CdTa2O6 in Cc | r2SCAN meta-GGA | crystal density: 8.23 g/cc | cohesive energy (E<sub>coh</sub>): 6.50 eV atom⁻¹
CsAc<sub>2</sub>CuSe<sub>4</sub> in #122 | r²SCAN+rVV10 | crystal density: 6.81 g/cc | cohesive energy (E<sub>coh</sub>): 4.69 eV atom⁻¹
KSrFe<sub>2</sub>O<sub>6</sub> in #225 | r2SCAN meta-GGA | formation energy: -1.8 eV atom⁻¹
PtTe2Br6 in P-1 | HSE06 hybrid DFT | calculated smallest direct band-gap energy E<sub>g</sub>,dir: 2.11 eV